Computed values

crystal; symmetry; theory; remark; net magnetic moment μ [μB/atom]
Mg5Se4S; Cmc21; HSE06 hybrid DFT; -; 0.0
hexagonal Ni2SbTe; P-6m2; r²SCAN+rVV10; -; 0.0
Sr5Fe5O14; Pmmm; r2SCAN meta-GGA; the magnetic order is undecided; 0.0
cubic CdSc2Se4; Fd-3m; r²SCAN+rVV10; -; 0.0
triclinic Rb2Te3O7; P-1; r2SCAN meta-GGA; -; 0.0
Nb4GeC3; P63/mmc; r2SCAN meta-GGA; -; 0.0
tetragonal TbPd5Ge; P4/mmm; r2SCAN meta-GGA; 4f moments left out; 0.0
monoclinic CrSbSe4; C2/m; r²SCAN+rVV10; the magnetic order is undecided; 0.0